DFT results

manganese mononitride in P63/mmc, no. 194 | r²SCAN | Mn–N nearest-neighbor distance: 2.10 angstrom
Zn3IrSr in C2/m, no. 12 | r²SCAN | Ir–Zn nearest-neighbor distance: 2.51 angstrom | closest Zn–Zn contact distance: 2.53 angstrom | Sr–Zn nearest-neighbor distance: 3.21 angstrom
Y2YbSe4 in Pnma, no. 62 | r2SCAN+rVV10 | Y–Se nearest-neighbor distance: 2.83 angstrom | Yb–Se nearest-neighbor distance: 2.94 angstrom
ScBiBa2O6 in Fm-3m, no. 225 | r²SCAN | Bi–O nearest-neighbor distance: 2.09 angstrom | Sc–O nearest-neighbor distance: 2.10 angstrom | Ba–O nearest-neighbor distance: 2.96 angstrom
AlGaCoFe in Pmmm, no. 47 | r²SCAN | Co–Ga nearest-neighbor distance: 2.49 angstrom | Fe–Al nearest-neighbor distance: 2.49 angstrom
ErNd3Rb4O8 in R-3m, no. 166 | r²SCAN | Er–O nearest-neighbor distance: 2.32 angstrom | Nd–O nearest-neighbor distance: 2.40 angstrom | Rb–O nearest-neighbor distance: 2.93 angstrom
InRhNi2Sc4 in R-3m, no. 166 | r²SCAN | Sc–Rh nearest-neighbor distance: 2.65 angstrom | Sc–Ni nearest-neighbor distance: 2.76 angstrom | Sc–In nearest-neighbor distance: 2.91 angstrom
Cu3SiS4 in I-42m, no. 121 | r²SCAN | Si–S nearest-neighbor distance: 2.15 angstrom | Cu–S nearest-neighbor distance: 2.27 angstrom
C24H24MnN6O8S2 in P-1, no. 2 | r2SCAN+rVV10 | H–O nearest-neighbor distance: 0.98 angstrom | N–H nearest-neighbor distance: 1.02 angstrom | H–C nearest-neighbor distance: 1.08 angstrom | closest N–N contact distance: 1.26 angstrom | closest C–C contact distance: 1.38 angstrom | O–S nearest-neighbor distance: 1.46 angstrom
PtSr2P in P21/m, no. 11 | r2SCAN+rVV10 | Pt–P nearest-neighbor distance: 2.44 angstrom | Sr–P nearest-neighbor distance: 3.03 angstrom | Sr–Pt nearest-neighbor distance: 3.03 angstrom
AlPdZr4 in I422, no. 97 | r²SCAN | Pd–Al nearest-neighbor distance: 2.60 angstrom | Zr–Pd nearest-neighbor distance: 2.91 angstrom
Mn12Mg2P7 in P-6, no. 174 | r²SCAN | Mn–P nearest-neighbor distance: 2.29 angstrom | Mg–P nearest-neighbor distance: 2.79 angstrom
NdCs3Sb2O6 in P-3m1, no. 164 | r²SCAN | Sb–O nearest-neighbor distance: 1.94 angstrom | Nd–O nearest-neighbor distance: 2.39 angstrom | Cs–O nearest-neighbor distance: 3.18 angstrom
Rh7Cr in Fm-3m, no. 225 | r²SCAN | Cr–Rh nearest-neighbor distance: 2.68 angstrom | closest Rh–Rh contact distance: 2.68 angstrom
Ba4P in Cm, no. 8 | r2SCAN+rVV10 | Ba–P nearest-neighbor distance: 3.25 angstrom
PdRh6Mo5 in Immm, no. 71 | r²SCAN | Mo–Rh nearest-neighbor distance: 2.68 angstrom | Rh–Pd nearest-neighbor distance: 2.75 angstrom